Computed values

zinc-blende gallium antimonide (space group F-43m) by HSE06 hybrid DFT => theoretical electronic band gap 0.67 eV [experiment: band gap 0.7 eV (ZnS type, 298 K)]
NiCu (space group C2/m), (100) surface, 6.2 Å film by DFT (PBEsol) => DOS within ~0.2 eV of EF 1.075 states/eV per atom, spin polarization ratio near the Fermi energy -56.08 %, maximum site-projected spin moment 0.478 μB